DFT results

formula & symmetry & system & functional & remark & result \\
\hline
SrCu2Ge2 & I4/mmm & - & DFT (LDA) & - & density of states within about 0.4 eV of the Fermi level 0.328 states/eV per atom \\
ThSb & Fm-3m & (001) surface, 12.6 Å film & DFT-r2SCAN & - & work function 3.45 eV \\
CaSO4 & F-43m & (110) surface, 6.0 Å film & PBEsol+D3(BJ) & - & surface energy 0.19 J/m2 \\
NbW3S4Te4 & Pm & - & PBE+D3(BJ) & - & mean distance from S to its 3 nearest neighbours 2.424 Å \\
rhombohedral NaSbTe$_2$ & R$\bar{3}$m & - & DFT (LDA) & doubtful: it includes the strain energy of another functional's geometry & energy of formation -0.45 eV/atom \\
Sb2Te3 & R-3m & sheet, 3 layers & PBE+D3(BJ) & - & ionization energy 4.56 eV \\
monoclinic Cs$_6$InAs$_3$ & P2$_1$/m & - & r²SCAN+D3(BJ)-ATM & doubtful & hole mass (harmonic mean over directions) 1.795 m_e \\
trigonal ordered WS$_{0.75}$Se$_{1.25}$ & P3m1 & - & rev-vdW-DF2 & - & calculated widest gap near the Fermi level 0.790 eV; calculated gap between filled and empty levels 0.790 eV \\
hexagonal NaGeN & P6$_3$mc & (11$\bar{2}$0) surface plane, 6.2-Å-thick slab & PBE+D3 & doubtful: it includes the strain energy of another functional's geometry & surface energy 1.07 J/m2 \\
rhombohedral Li$_{16}$TaNbP$_8$O & R3 & neutral Li monovacancy (V$_{\mathrm{Li}}$) (site 3 of 8), 27-atom simulation cell & DFT-PBE & - & calculated widest gap near the Fermi level 1.914 eV; calculated gap between filled and empty levels 0.000 eV \\
W2MoSi6 & C222 & neutral W-on-Mo antisite, 36-atom cell, from the pure elements & DFT-PBE & doubtful: it includes the strain energy of another functional's geometry & defect formation energy 0.63 eV \\
monoclinic ordered SnS0.25Se0.25Te0.5 & P2/m, No. 10 & neutral vacancy on the sulfur sublattice, -1.5% biaxial strain in the (001) plane of the ordered structure, 32-atom supercell & DFT-PBE & - & calculated gap between filled and empty levels 0.000 eV \\
CoCu & R-3m & - & DFT-PBE & - & density of states within about 0.2 eV of the Fermi level 0.915 states/eV per atom; mean Fermi velocity 3.599 10⁵ m/s; spin polarisation near the Fermi level -63.00 %; largest spin moment on one atom 1.637 μB \\
trigonal Ta$_3$NbN$_4$Br$_4$ & P3m1 & - & DFT (LDA) & - & density of states within about 0.4 eV of the Fermi level 0.402 states/eV per atom; energy of mixing from NbNBr and TaNBr in the P3m1 structure 20.77 meV/atom \\
NiCu4 & - & (001) film, about 11 Å thick ({311} on the underlying cubic axes), with Al for the outermost Cu & BLYP & - & density of states within about 0.2 eV of the Fermi level 0.445 states/eV per atom \\
hexagonal CsScCl$_3$ & P6$_3$/mmc & neutral Cl monovacancy (V$_{\mathrm{Cl}}$), 30-atom simulation cell & DFT-PBE & - & density of states within about 0.4 eV of the Fermi level 0.426 states/eV per atom \\